DFT results

Q: What does hybrid DFT (HSE06) give for Mg$_{32}$TeSe$_{25}$S$_{6}$ (R3m)?
A: The calculated bandgap is 2.58 eV.

Task: estimate the hybrid DFT (HSE06) result for Cs$_{2}$Ba$_{3}$Mo$_{3}$Re$_{2}$O$_{20}$ (I$\bar{4}$).
Answer: calculated bandgap 4.76 eV

Q: What does r2SCAN+rVV10 give for Sc$_{3}$In$_{3}$Se$_{4}$S$_{2}$ (P$\bar{3}$m1)?
A: The calculated bandgap is 0.36 eV.

Task: estimate the hybrid DFT (HSE06) result for CaAgSF (Pcca).
Answer: calculated bandgap 3.26 eV